Calculated properties

3C-CSi, Ni substituting for C (NiC) by HSE -> r$_{min}$(Ni–C), charge state q = +2 2.11 Å, Ni displacement from the ideal lattice site, charge state +2 1.38 Å, r$_{min}$(Ni–Si), charge state q = +1 2.11 Å, Ni displacement from the ideal lattice site, charge state +1 0.24 Å, r$_{min}$(Ni–Si), charge state q = 0 2.07 Å, Ni displacement from the ideal lattice site, charge state 0 0.33 Å